First-principles data

We ran r2SCAN on C3Ta2Ti2 in C2/m and found that its theoretical density is 9.786 g/cm^3, its average distance from each atom to its closest neighbor is 2.131 angstrom, its length of lattice vector a is 10.19 angstrom, its cell parameter along the b axis is 3.116 angstrom, its unit-cell parameter c is 5.358 angstrom and its β angle of the conventional unit cell is 99.87 °.